HSE06 hybrid DFT run on orthorhombic MnOs2Al3 in No. 65 finished: calculated E_gap = 0.00 eV
HSEsol+SOC run on ScPtPd2 in P4/mmm finished: calculated E_gap = 0.00 eV